Calculated properties

- Hg2OTe (space group I-42d): SevenNet-l3i5 (machine-learned potential) (remark: doubtful: it relaxed to a cell whose proportions differ from the given one's by over 8%) second-order elastic constant C44 6.69 GPa, ω_max(Γ) of the simulation cell 352.9 cm^-1, polycrystalline Poisson's ratio ν (Hill average) 0.456, isotropic aggregate VP 2.775 km/s, transverse sound velocity vt of the polycrystalline aggregate 0.786 km/s, Debye temperature derived from elastic moduli 90.61 K
- MoWP2Br2 (space group P3m1, no. 156): SevenNet-0+D3(BJ) (machine-learned potential) (remark: doubtful: it relaxed to a cell whose proportions differ from the given one's by over 8%) second-order elastic constant C44 5.93 GPa, ω_max(Γ) of the simulation cell 475.0 cm^-1, polycrystalline Poisson's ratio ν (Hill average) 0.367
- NbS2H (space group R3m, no. 160): rev-vdW-DF2 second-order elastic constant C44 16.80 GPa, polycrystalline Poisson's ratio ν (Hill average) 0.238
- TlZn2Ta (space group P4/mmm, no. 123): SevenNet-l3i5 (machine-learned potential) second-order elastic constant C44 41.04 GPa, ω_max(Γ) of the simulation cell 192.1 cm^-1, polycrystalline Poisson's ratio ν (Hill average) 0.430, isotropic aggregate VP 3.051 km/s, transverse sound velocity vt of the polycrystalline aggregate 1.069 km/s, Debye temperature derived from elastic moduli 139.2 K
- CrHfN2 (space group I41/amd): PBEsol second-order elastic constant C44 124.7 GPa, polycrystalline Poisson's ratio ν (Hill average) 0.252, isotropic aggregate VP 6.610 km/s, transverse sound velocity vt of the polycrystalline aggregate 3.804 km/s, Debye temperature derived from elastic moduli 580.1 K
- Sr6Sn2O (space group P-3m1): PBEsol second-order elastic constant C44 10.19 GPa, ω_max(Γ) of the simulation cell 259.9 cm^-1, polycrystalline Poisson's ratio ν (Hill average) 0.255, isotropic aggregate VP 3.473 km/s, transverse sound velocity vt of the polycrystalline aggregate 1.991 km/s, Debye temperature derived from elastic moduli 209.9 K
- SnMgSb2 (space group I-42d, no. 122): SevenNet-0 (machine-learned potential) second-order elastic constant C44 11.45 GPa, ω_max(Γ) of the simulation cell 235.9 cm^-1, polycrystalline Poisson's ratio ν (Hill average) 0.392, isotropic aggregate VP 3.450 km/s, transverse sound velocity vt of the polycrystalline aggregate 1.454 km/s, Debye temperature derived from elastic moduli 148.3 K
- MnVNbZr (space group P4/mmm, no. 123), (1,1) superlattice: MACE-MPA-0 (machine-learned potential) second-order elastic constant C44 30.31 GPa, polycrystalline Poisson's ratio ν (Hill average) 0.403, isotropic aggregate VP 5.097 km/s, transverse sound velocity vt of the polycrystalline aggregate 2.052 km/s, Debye temperature derived from elastic moduli 273.7 K
- Fe2WMoTa4 (space group P4/mmm, no. 123), (1,1) superlattice: EAM (force field) second-order elastic constant C44 88.78 GPa, polycrystalline Poisson's ratio ν (Hill average) 0.326, isotropic aggregate VP 4.331 km/s, transverse sound velocity vt of the polycrystalline aggregate 2.200 km/s, Debye temperature derived from elastic moduli 295.1 K
- Al3SbTe2 (space group I4/mmm, no. 139): PET-OMAD-S (machine-learned potential) second-order elastic constant C44 29.21 GPa, ω_max(Γ) of the simulation cell 209.3 cm^-1, polycrystalline Poisson's ratio ν (Hill average) 0.281, isotropic aggregate VP 4.463 km/s, transverse sound velocity vt of the polycrystalline aggregate 2.465 km/s, Debye temperature derived from elastic moduli 285.1 K
- Al2NbTi (space group P4/mmm, no. 123), (2,2) superlattice: BEEF-vdW second-order elastic constant C44 112.1 GPa
- AgCuAuI4 (space group I-4): MACE-MPA-0 (machine-learned potential) second-order elastic constant C44 6.80 GPa, polycrystalline Poisson's ratio ν (Hill average) 0.319, isotropic aggregate VP 1.762 km/s, transverse sound velocity vt of the polycrystalline aggregate 0.909 km/s, Debye temperature derived from elastic moduli 91.86 K
- Zn3Au (space group I4/mmm, no. 139): PET-OMat-S (machine-learned potential) second-order elastic constant C44 22.97 GPa, ω_max(Γ) of the simulation cell 164.1 cm^-1, polycrystalline Poisson's ratio ν (Hill average) 0.408, isotropic aggregate VP 3.335 km/s, transverse sound velocity vt of the polycrystalline aggregate 1.317 km/s, Debye temperature derived from elastic moduli 178.4 K
- HfBiSb (space group P4/nmm), 1 + 1 superlattice: vdW-DF second-order elastic constant C44 15.32 GPa, ω_max(Γ) of the simulation cell 142.6 cm^-1, polycrystalline Poisson's ratio ν (Hill average) 0.335, isotropic aggregate VP 3.217 km/s, transverse sound velocity vt of the polycrystalline aggregate 1.604 km/s, Debye temperature derived from elastic moduli 176.6 K
- AuPtBa2 (space group R3m, no. 160): PET-OMat-S (machine-learned potential) second-order elastic constant C44 3.39 GPa, ω_max(Γ) of the simulation cell 124.4 cm^-1, polycrystalline Poisson's ratio ν (Hill average) 0.285, isotropic aggregate VP 1.880 km/s, transverse sound velocity vt of the polycrystalline aggregate 1.030 km/s, Debye temperature derived from elastic moduli 99.15 K
- Al2Ta3Zr3 (space group R32, no. 155): MACE-MPA-0 (machine-learned potential) second-order elastic constant C44 56.33 GPa, ω_max(Γ) of the simulation cell 134.7 cm^-1, polycrystalline Poisson's ratio ν (Hill average) 0.322, isotropic aggregate VP 4.504 km/s, transverse sound velocity vt of the polycrystalline aggregate 2.307 km/s, Debye temperature derived from elastic moduli 288.8 K